* CuAlSn2P4 [I-4]: PET-MAD-S 1.6 (machine-learned potential) compression modulus 71 GPa
* YAlN2 [P3m1]: PET-OMAD-S (machine-learned potential) Voigt–Reuss–Hill shear modulus 28.29 GPa, Young's modulus (Voigt–Reuss–Hill average) 79.28 GPa, C11 191.8 GPa, C12 89.74 GPa, C13 111.7 GPa, C33 194.7 GPa